1. TiCrC2 (R-3m), (11-20) surface, 7.3 Å film: r²SCAN vacuum work function 4.37 eV
2. InP, thin film exposing the (110) face, thickness ≈ 8 Å, Bi substituted for the outermost P: GGA-PBEsol conduction band minimum below the vacuum level 3.51 eV
3. Mg4Cd2SSe2Te3 (Cm): PET-OMAD-S (machine-learned potential) G_H 12.92 GPa, aggregate Young's modulus Y (VRH) 35.11 GPa, max. Γ phonon freq. (computed cell) 315.8 cm-1, ΔH_mix relative to Cd6SSe2Te3 (Cm) and Mg6SSe2Te3 (Cm) 12.60 meV/atom
4. AuIn, thin film exposing the (110) face, ~8 Å thick: GGA-PBEsol lattice parameter a 2.922 Å, b 5.220 Å, mean nearest-neighbour distance 2.922 Å, geometric thickness (center to center of the outermost atoms) 5.243 Å